Simulation summary

- Sc₃Pt₂Sn₃ (P6̄2m), (101̄0) facet, 6.4 Å film: SOGGA (remark: doubtful: it includes the strain energy of another functional's geometry) E_surf 1.7 J m-2
- Ti2AlC (R3m), (11-20) surface, 9.1 Å film: DFT (PBEsol) E_surf 2.6 J m-2
- ordered Mg₀.₂Cd₀.₄Zn₀.₄Se (R3m), (112̄0) facet, 6.2 Å film: hybrid DFT (HSE06) E_surf 0.4 J m-2
- Ba₂VO₄ (I4/mmm), (001) facet, 13.3 Å film: DFT (LDA) E_surf 0.6 J m-2
- ordered Cd₀.₄Zn₀.₆S₀.₄Se₀.₆ (R3m), (112̄0) facet, 6.0 Å film: DFT (r2SCAN) E_surf 0.4 J m-2
- niobium(IV) oxide (P2₁/c), (001) facet, 5.1 Å film: SevenNet-0 (machine-learned potential) E_surf 0.9 J m-2
- CaPtAuAl₂ (P4/nmm), (100) facet, 6.4 Å film: PET-OMAD-S (machine-learned potential) E_surf 1.1 J m-2
- TiNi₃Zn₂ (P4/mmm), (101) facet, 10.5 Å film: DFT (r2SCAN) E_surf 2.1 J m-2
- Sr₂La₄Sn₃O₂ (I4/mmm), (101) facet, 4.8 Å film: r2SCAN+rVV10 E_surf 0.8 J m-2
- Ca2SnTe3 (P-3m1), (11-20) surface, 4.5 Å film: DFT (LDA) (remark: doubtful: it includes the strain energy of another functional's geometry) E_surf 0.5 J m-2
- ordered Cd₀.₇₅Zn₀.₂₅S₀.₇₅Te₀.₂₅ (R3m), (112̄0) facet, 4.1 Å film: DFT (r2SCAN) (remark: doubtful: it includes the strain energy of another functional's geometry) E_surf 0.8 J m-2
- niobium mononitride (I4₁md), (110) facet, 5.1 Å film: MACE-MPA-0+D3(BJ) (machine-learned potential) E_surf 3.4 J m-2
- Hf₂ZrC₃ (I4/mmm), (110) facet, 9.3 Å film: MACE-MPA-0 (machine-learned potential) E_surf 2.0 J m-2
- AgCuGa₄ (P4/mmm), (101) facet, 3.4 Å film: MACE-MPA-0 (machine-learned potential) E_surf 0.5 J m-2
- BaSrCdPBi (Cmc2₁), (100) facet, 4.6 Å film: DFT (r2SCAN) E_surf 0.7 J m-2
- Ta₆W₅Al (Immm), (001) facet, 20.5 Å film: SG4 (remark: doubtful: it includes the strain energy of another functional's geometry) E_surf 3.3 J m-2
- LiYS₂ (I4₁/amd), (101) facet, 9.7 Å film: hybrid DFT (HSE06) E_surf 0.5 J m-2
- ordered NiGa₀.₈Al₀.₂ (P4/mmm), (110) facet, 4.1 Å film: DFT (LDA) (remark: doubtful: it includes the strain energy of another functional's geometry) E_surf 1.6 J m-2
- Ca₅Au₂ (C2/c), (001) facet, 11.4 Å film: DFT (r2SCAN) E_surf 0.7 J m-2
- PtPdZn₄ (C2/m), (100) facet, 16.2 Å film: PET-OMat-S (machine-learned potential) E_surf 0.8 J m-2
- La5NS4 (I4/mmm), (110) surface, 8.6 Å film: HISS (remark: doubtful: it includes the strain energy of another functional's geometry) E_surf 0.5 J m-2
- Zr₄RuRh (P4/mmm), (110) facet, 9.3 Å film: PET-OMAD-S (machine-learned potential) E_surf 1.6 J m-2
- Ta₅Nb₄Ru (P4/mmm), (101) facet, 9.5 Å film: r2SCAN+SOC (remark: doubtful: it includes the strain energy of another functional's geometry) E_surf 2.8 J m-2
- MgCd₂S₃ (Cmc2₁), (010) facet, 10.6 Å film: PET-OMAD-S (machine-learned potential) E_surf 0.4 J m-2